DFT results

Q: What does DFT (PBEsol) give for the band of the antisymmetric C-H stretch of CH3 bonded to C (2 modes per cell) at the reacting site after the step Si-H* + Si(nPr)Cl3 → Si-Si(nPr)Cl2* + HCl on Si(100)-(2×1) with the dangling bond of each dimer atom saturated by H (1.2 nm² cell) (remark: not checked against measurements; the product may have lower forms)?
A: The absolute IR intensity A per cell (E-field perpendicular to the surface) is 11 km/mol.

Q: What does rev-vdW-DF2 give for the band of the rock of CH3 bonded to C (the 2nd highest in wavenumber of 5 such; 2 modes per cell) at the reacting site after the step O-HfCl3* + tBuOH → O-HfCl2(OtBu)* + HCl (earlier: HfCl4 binds at O-H and loses Cl as HCl) on hydroxylated α-cristobalite SiO$_2$(101) (single silanols, 4.9 OH/nm²) (1.6 nm² cell) (remark: not checked against measurements; the product may have lower forms)?
A: The absolute IR intensity A per cell (E-field perpendicular to the surface) is 18 km/mol.

Task: estimate the rev-vdW-DF2 result for the band of the bend of NH bonded to C and two Mo (mixed with the bend of CH bonded to two C and two Mo; the highest in wavenumber of 3 such; one mode per cell) at the reacting site after the step aniline → NHPh* + H* (aniline dissociates at a bond to H) on clean Mo(110) surface (1.1 nm² cell) (remark: not checked against measurements; the product may have lower forms).
Answer: absolute IR intensity A per cell (E-field perpendicular to the surface) 1.4 km/mol

Q: What does r²SCAN+rVV10 give for the band of the rock of CH3 bonded to two Zn (mixed with the motion of the slab's own bonds; the lower in wavenumber of 2 such; one mode per cell) at the reacting site after the step AlMe2* → AlMe* + Me* (earlier: AlMe3 monomer dissociates at its bond to Me) on clean amorphous InGaZnO$_4$ surface (1.2 nm² cell) (remark: not checked against measurements; one small patch, and a learned potential made the glass; the product may have lower forms)?
A: The absolute IR intensity A per cell (E-field perpendicular to the surface) is 4.5 km/mol.

Q: What does r²SCAN+rVV10 give for the band of the rock of CH3 bonded to N (2 modes per cell) at the reacting site after the step NMe2* → NMe* + CH3* (earlier: NMe2 is adsorbed alone) on bare Ru(0001) (1.0 nm² cell) (remark: not checked against measurements; the product may have lower forms)?
A: The absolute IR intensity A per cell (E-field perpendicular to the surface) is 0.0 km/mol.

Q: What does DFT (PBEsol) give for the band of the Mo-C stretch of C bonded to Mo and O (the higher in wavenumber of 2 such; one mode per cell) at the reacting site after the step Mo(CO)6 → Mo(CO)5* + CO on hydroxylated (-111)-oriented monoclinic HfO$_2$ surface with 2.3 × 10¹⁴ terminal and 2.3 × 10¹⁴ bridging OH per cm² (1.3 nm² cell) (remark: not checked against measurements; the product may have lower forms)?
A: The absolute IR intensity A per cell (E-field perpendicular to the surface) is 2.1 km/mol.

Task: estimate the DFT (PBEsol) result for the band of the Al-O stretch of OH bonded to two Al (one mode per cell) at the reacting site after the step O-HfCl3* + H2O → O-HfCl2(OH)* + HCl (earlier: HfCl4 binds at O-H and loses Cl as HCl) on hydroxylated α-Al2O3(0001), with 15.3 bridging OH per nm² (1.4 nm² cell) (remark: not checked against measurements; the product may have lower forms; less sure, as it couples to atoms that were held).
Answer: absolute IR intensity A per cell (E-field perpendicular to the surface) 0.9 km/mol

Task: estimate the rev-vdW-DF2 result for the band of the umbrella of CH3 bonded to two Rh (one mode per cell) at the reacting site before the step Me* + H* → CH4 (earlier: CH4 dissociates at a bond to H) on clean Rh(111) surface (1.0 nm² cell) (remark: not checked against measurements).
Answer: absolute IR intensity A per cell (E-field perpendicular to the surface) 3.1 km/mol

Task: estimate the DFT (PBEsol) result for the band of the C-C stretch of CH3 bonded to C (mixed with the N-C stretch of CH2 bonded to C and N; Si-N stretch of NH bonded to Hf and Si; the lower in wavenumber of 2 such; 2 modes per cell) at the reacting site after the step N-H* + Hf(NEtMe)4 → N-Hf(NEtMe)3* + HNEtMe on β-phase Si$_3$N$_4$ (0001) surface with areal densities of 6.0 NH$_2$/nm² and 6.0 NH/nm² (1.5 nm² cell) (remark: not checked against measurements; the product may have lower forms; rough, from few k-points).
Answer: IR band intensity per simulation cell (sum over both field directions parallel to the surface) 89 km/mol

Task: estimate the r²SCAN+rVV10 result for the band of the rock of CH3 bonded to C (mixed with the C-C stretch of CH3 bonded to C; the 3rd highest in wavenumber of 3 such; 3 modes per cell) at the reacting site after the step AsH2C(CH3)3(g) → AsHC(CH3)3* + H* (at two bonded surface atoms (bare Al and bare As)) on bare AlAs(110) (1.4 nm² cell) (remark: not checked against measurements; the product may have lower forms).
Answer: absolute IR intensity A per cell (E-field perpendicular to the surface) 0.2 km/mol

Task: estimate the rev-vdW-DF2 result for the band of the bend of OH bonded to two La (mixed with the bend of OH bonded to three La; the 3rd highest in wavenumber of 3 such; one mode per cell) at the reacting site before the step O-H* + HfCl4 → O-HfCl3* + HCl on hydroxylated hexagonal La2O3(0001), with 10.0 OH per nm² (1.2 nm² cell) (remark: not checked against measurements; one of several forms of this termination).
Answer: absolute IR intensity A per cell (E-field perpendicular to the surface) 4.3 km/mol